Computed values

RbCsK3F5 [Cm] was studied in hybrid DFT (HSE06), where its bulk modulus equals 27 GPa.
ZnAg$_{5}$ [Pmmm] was studied in DFT-PBEsol, where its volume equals 16.2 Å³ per atom.
Within hybrid DFT (HSE06), ordered Mg$_{0.25}$Cd$_{0.75}$O [P-43m] (+1.5% uniaxial deformation along [110], cell otherwise fixed) (remark: without LO-TO splitting) is found to have a top optical phonon of 495 cm⁻¹.
Within DFT-PBEsol, AlGa$_{5}$PSb$_{5}$ [P3m1] (lattice parameters set to Ga$_{5}$AlPAs$_{5}$ values) is found to have a density of states within about 0.4 eV of the Fermi level of 0.079 states/eV per atom.
Within DFT-PBEsol, PuCs$_{2}$Cl$_{6}$ [P-3m1] is found to have a largest spin moment on one atom of 3.954 μB.
SnNaCl$_{3}$ [Cmc2$_{1}$] was studied in rVV10, where its mean electron mass equals 0.77 electron masses.
Within DFT-PBEsol, InAgAt$_{4}$ [I-4] (remark: without LO-TO splitting) is found to have a top optical phonon of 151 cm⁻¹.
NaYS2 [I41/amd] was studied in DSH, where its calculated smallest direct gap equals 3.726 eV.
Within rVV10, WTaSe$_{3}$S [Pm] (-1.5% (001) biaxial strain) (remark: doubtful: the cells may differ in a second way, such as a distortion that only some of them made, so their differences needn't come from the stated change; without LO-TO splitting) is found to have a top optical phonon of 346 cm⁻¹.
Within DFT (r2SCAN), PbLa2SnO6 [R3] (remark: without LO-TO splitting) is found to have a top optical phonon of 577 cm⁻¹.
TiGe3C4 [R3m] was studied in PET-OMat-S (machine-learned potential), where its elastic constant C44 equals 61.57 GPa, its Poisson's ratio (Hill average) equals 0.253, its longitudinal speed of sound in a polycrystal equals 7.383 km/s, its transverse speed of sound in a polycrystal equals 4.245 km/s and its elastic Debye temperature equals 604.4 K.
Zr2TiCu [P4/mmm] (+2% biaxial strain in the (100) plane) was studied in SevenNet-0 (machine-learned potential), where its energy relative to the unstrained cell equals 3.286 meV/atom and its mean in-plane stress, positive in tension equals 1.511 GPa.
LaHI2 [R3m] was studied in SCAN, where its calculated band gap equals 3.46 eV.
Within rigid-ion Morse (force field), Sr$_{2}$GeO$_{4}$ [I4/mmm] is found to have a volume of 13.1 Å³ per atom.
Within optB86b-vdW, ScZn2Ga [P4/mmm] is found to have a volume of 16.5 Å³ per atom.
Within DFT (LDA), AuCoSr$_{2}$C [P4/mmm] is found to have a density of states within about 0.2 eV of the Fermi level of 0.440 states/eV per atom.